DFT results

With DD-PBE0, we obtain for F_O in a-InGaZnO₄ (cooling rate 270 K/ps) (remark: a learned potential made the glass; not checked against measurements; the sites that gave a value needn't be typical) a standard deviation over sites of the reaction energy of filling the O vacancy (from ½F2, charge +2 when empty and +1 when filled, Fermi level at the conduction band minimum) of 0.65 eV.